crystal & method & area-specific resistance (ASR) [fΩ m²] \\
\hline
Cu Σ5(310) GB with S inserted into cavity 1 & LDA (SIESTA, on a learned potential's structure, basis: double-ζ polarised, mesh ang: 28, transmission mesh ang: 130) & 0.8903 \\